Calculated properties

Calculations on the reaction O-[C5H13O2Si]* + Hf(OtBu)4 → O-Hf(OtBu)3* + [C5H13O2Si]OtBu (Hf(OtBu)4 = tetrakis(tert-butoxo)hafnium) at a full inhibitor layer of trimethoxy(propyl)silane (bound by Si(nPr)(OMe)3 + H* → SiC5H13O2* + CH4O; 2.8 per nm²) on a-SiO₂ slab with 4.1 surface OH per nm² (surface cell area 1.45 nm², p = 10 Pa) with transition-state theory on r2SCAN+rVV10 (remark: not checked against measurements; from a constrained structure, not a true saddle; one patch of a glass that a learned potential made; the final products' energy is unknown; the slab has a lower form; with estimated vibrations) yield a log10 of the net rate per site in s⁻¹ at 150 °C, for this reaction in the absence of competing ones of -60.6, a log10 of the net rate per site in s⁻¹ at 250 °C, for this reaction in the absence of competing ones of -50.6 and a log10 of the net rate per site in s⁻¹ at 350 °C, for this reaction in the absence of competing ones of -43.8. Calculations on the reaction Hf(NEtMe)4 → Hf(NEtMe)3* + NEtMe* (Hf(NEtMe)4 = tetrakis(ethylmethylamido)hafnium) at a full inhibitor layer of ethanol (bound by EtOH → C2H5O* + ½ H2; 5.7 per nm²), less one molecule per cell, on pristine Ru(0001) (surface cell area 1.57 nm², p = 10 Pa) with transition-state theory on r2SCAN+rVV10 (remark: not checked against measurements; a product has no bond to the surface, and might desorb; from a constrained structure, not a true saddle; includes a rearrangement of the surface; the inhibitors move aside, over an unknown barrier; the product can fall back, so it assumes a further step that takes 1 s; with estimated vibrations) yield a log10 of the net rate per site in s⁻¹ at 150 °C, for this reaction in the absence of competing ones of -8.0, a log10 of the net rate per site in s⁻¹ at 250 °C, for this reaction in the absence of competing ones of -7.9 and a log10 of the net rate per site in s⁻¹ at 350 °C, for this reaction in the absence of competing ones of -9.4. With transition-state theory on optB88-vdW//r2SCAN+rVV10, we obtain for the reaction Ru(EtCp)2 → C14H17Ru* + H* (by C-H scission; Ru(EtCp)2 = bis(ethylcyclopentadienyl)ruthenium) at a full inhibitor layer of butanal (bound by butanal → C4H7O* + ½ H2; 4.0 per nm²) on pristine W(110) (surface cell area 1.48 nm², p = 10 Pa) (remark: not checked against measurements; assumes that the H is carried off; with estimated vibrations) a log10 of the net rate per site in s⁻¹ at 150 °C, for this reaction in the absence of competing ones of -16.5, a log10 of the net rate per site in s⁻¹ at 250 °C, for this reaction in the absence of competing ones of -13.7 and a log10 of the net rate per site in s⁻¹ at 350 °C, for this reaction in the absence of competing ones of -11.8. With transition-state theory on HSE06-D3(BJ)//r2SCAN+rVV10, we obtain for the reaction [C4H10O3Si]H* + HfCl4 → [C4H10O3Si]HfCl3* + HCl at a full inhibitor layer of butyltrihydroxysilane (bound by Si(nBu)(OH)3 + NH2* → SiC4H11O3* + NH3; 3.4 per nm²), less one molecule per cell, on amorphous Si₃N₄ with 4.3×10¹⁴ cm⁻² NH₂ and 4.3×10¹⁴ cm⁻² NH (surface cell area 1.16 nm², p = 10 Pa) (remark: not checked against measurements; its edge-sharing tetrahedra may be unusually reactive; no saddle was found; one patch of a glass that a learned potential made; the products lie above the transition state; the reference layer relaxed to a lower form; the slab has a lower form; with estimated vibrations) a log10 of the net rate per site in s⁻¹ at 150 °C, for this reaction in the absence of competing ones of 1.7, a log10 of the net rate per site in s⁻¹ at 250 °C, for this reaction in the absence of competing ones of 3.9 and a log10 of the net rate per site in s⁻¹ at 350 °C, for this reaction in the absence of competing ones of 4.1.